compound, symmetry, system, functional, theoretical band gap [eV], lab value
RbBr, Fm-3m, on the lattice of RbCl, B3LYP, 6.4, "unstrained RbBr (rocksalt, Fm-3m): band gap = 7.4 eV"
hexagonal Zr₆FeTe₂, #189, -, r2SCAN, 0.0, -
monoclinic AgBiPBr, #6, under 1.5 GPa pressure, LDA, 0.0, -
As₂Se₃, -, "2D sheet, +1.2% in-plane uniaxial strain perpendicular to the shortest lattice vector", PBE0@PBE, 1.8, -